When a Zn atom (with a share of the trapped electrons; neighbours O at 1.96, 2.01 and 2.06 Å; nearest metal Zn at 2.48 Å; 3.6 Å from the defect) at interstitial H (charge -1; as a hydroxyl; nearest metals Zn at 2.4 Å, Zn at 2.5 Å, In at 2.6 Å, Zn at 2.7 Å and In at 2.9 Å) in amorphous InZnO_x (In/Zn = 1/5) is calculated with r2SCAN ΔSCF (remark: not checked against measurements; a learned potential made the glass; it may ionize in a larger cell; metals trap two of the electrons, and in HSE06 such forms are almost never as stable as charge +1; without the cell's charged background, about 0.2 eV higher per unit of positive charge), the Zn 2p XPS binding energy shift vs. the mean over Zn atoms in the defect-free film is -0.25 eV.